Q: What does GGA-PBEsol give for orthorhombic Na4Ag2Br3Cl3 [Amm2]?
A: The bulk modulus B0 is 31 GPa.

Q: What does DFT-LDA give for hexagonal Ba2Ag8ZnHg [P-6m2]?
A: The DOS near EF (about ±0.4 eV) is 0.417 states/eV per atom.

Task: estimate the rMS-RPBEl result for TaTiN2 [P-62m].
Answer: DOS near EF (about ±0.4 eV) 0.595 states/eV per atom

In the lab, unstrained In0.8Ga0.2P (alloy, F-43m) shows a band gap of 1.54 eV (single crystal, 300 K, direct, absorption).
Task: estimate the N12-SX result for tetragonal ordered In0.8Ga0.2P [I-4] (-3% strain applied along the [100] axis).
Answer: calculated electronic band gap 1.72 eV